| formula | space group | system | theory | remark | electron effective mass m* [m_e] |
|---|---|---|---|---|---|
| SnSi6C7 | R3m | +3% biaxial strain in the (0001) plane, other dimensions held | GFN1-xTB (tight binding) | - | 0.69 |
| orthorhombic ZrSiO4 | P2_12_12 | - | r2SCAN | - | 1.00 |
| SnPSe3 | P21/c | - | PBE | doubtful: the k-points may have missed a band edge, or a crossing of bands | 0.63 |
| orthorhombic AgHg2GaS4 | Pmn2_1 | - | SCAN | - | 0.08 |
| cubic CsPbBr3 | Pm-3m | - | r2SCAN | - | 0.23 |
| rhombohedral MgZnSn2O6 | R3 | (0001) in-plane biaxial strain of +3.6% | PBE+D3 | - | 0.19 |
| tetragonal ordered Cd0.5Zn0.5Te | P-4m2 | - | r2SCAN | - | 0.10 |
| delafossite CuGaO2 | R-3m | - | WC | - | 0.45 |